DFT results

Task: estimate the EAM (force field) result for Ni2Cu2Al (I4/mmm, No. 139) (-2% (001) biaxial strain).
Answer: cell volume per atom 13 Å3/atom